{"compound": "RhNi3Al4", "space_group": "P4/mmm, #123", "system": "(110) face, 6.1 Å film", "method": "HSEsol", "calculated band gap [eV]": 0.00}
{"compound": "Rb3LiAg2Sb2", "space_group": "Pm, #6", "method": "MACE-MPA-0 (machine-learned potential)", "mean atomic volume [Å³/atom]": 35.7}
{"compound": "hexagonal YGaO3", "space_group": "P6_3cm, #185", "method": "HSE", "formation energy from the elements [eV per atom]": -2.86}
{"compound": "SrMg5", "space_group": "P6/mmm, #191", "method": "HSE12s", "mean density of states in a window of roughly ±0.4 eV centred on E_F [states/eV per atom]": 0.514}